DFT results

compound, system, functional, remark, shift of the onset of the O K-edge absorption (relative to the same atom without the defect) [eV], shift of the centroid of the O K-edge absorption (relative to the same atom without the defect) [eV]
amorphous In-Ga-Zn oxide (In:Ga:Zn = 1:3:2), "O atom (neighbours Ga at 1.88 Å (which has 4 O), Ga at 1.90 Å (4 O), Ga at 1.99 Å (5 O); 3.3 Å from the defect) at an O vacancy (charge +2; the missing O was bonded to 1 In, 1 Ga and 1 Zn; nearest metals Zn at 2.4 Å, In at 2.5 Å, Ga at 2.8 Å, Zn at 3.1 Å and Zn at 3.3 Å)", r2SCAN with a full core hole, such values missed their lab check; a learned potential made the glass, 0.72, 0.44
"In-Ga-Zn oxide (amorphous, 1:2:1 metal atomic ratio)", "O atom (neighbours Ga at 1.85 Å (which has 4 O), Ga at 1.99 Å (5 O), In at 2.24 Å (6 O), In at 2.47 Å (6 O); 2.54 Å from the defect) at an O vacancy (charge +2; the missing O was bonded to 1 In and 2 Ga; nearest metals Ga at 2.1 Å, In at 2.4 Å, Ga at 2.5 Å, Ga at 3.2 Å and Ga at 3.4 Å)", r2SCAN with half a core hole, such values missed their lab check; a learned potential made the glass, 0.21, 0.03
amorphous InGaZnO4, "O atom (neighbours Ga at 1.84 Å (which has 4 O), Zn at 1.93 Å (4 O), Zn at 2.05 Å (4 O); 2.95 Å from the defect) at an O vacancy (charge 0; the missing O was bonded to 1 Ga and 3 Zn; nearest metals Zn at 1.7 Å, Zn at 1.8 Å, Ga at 1.8 Å, Zn at 2.6 Å and In at 3.4 Å)", LAK with a full core hole on r2SCAN geometries, such values missed their lab check; a learned potential made the glass, -0.13, 0.05
Ga2O3 (amorphous), "O atom (of a hydroxyl; neighbours Ga at 1.94 Å (which has 5 O), Ga at 1.97 Å (5 O); H at 0.968 Å; 0.97 Å from the defect) at interstitial H (charge +1; as a hydroxyl; nearest metals Ga at 2.4 Å, Ga at 2.5 Å, Ga at 3.0 Å, Ga at 3.3 Å and Ga at 3.4 Å)", r2SCAN with half a core hole, such values missed their lab check; a learned potential made the glass, 1.77, 0.74